C2 N2 O1 in Pbca by r²SCAN0 => calculated bandgap 7.8 eV
Cd3 Mg1 S1 Se3 in P3m1, (0001) plane strained biaxially by -3% by r²SCANh => calculated bandgap 2.0 eV
Zn3P2O8 in P-1 by MACE-MPA-0 (machine-learned potential) => bulk modulus B 71 GPa
Mo3 Ti2 in R-3m by HSE => formation energy per atom -0.1 eV/atom
Hg2 Mg1 Se4 Zn1 in Fmm2 by PET-MAD-S 1.6 (machine-learned potential) => volume per atom 27 Å³ per atom
Cd2 Mg1 Te3 in C222, ordered, space group C222, 27% unlike pairs by r²SCAN => formation energy per atom -0.6 eV/atom
Ge1 Ni1 Ru2 Si2 in P4/mmm by r²SCAN => volume per atom 12 Å³ per atom
Co5 Ta1 in Cmmm, FM state by GGA-PBEsol => electronic DOS in a window of about ±0.4 eV centered on the Fermi energy 1.136 states/eV per atom, spin polarization ratio near the Fermi energy -33.38 %, largest on-site spin moment 1.180 μB
Cs1 Mo1 O6 S1 in P312 by LDA (remark: doubtful: it includes the strain energy of another functional's geometry) => formation energy per atom -1.9 eV/atom
Be1 Co2 Si1 in P4/mmm by r²SCAN => volume per atom 9 Å³ per atom
Mg4 Se1 Te4 Zn1 in R3m by r²SCAN => formation energy per atom -1.0 eV/atom
EuFe5 in P6/mmm by v2-sregTM => magnetic moment 2.7 Bohr magnetons per atom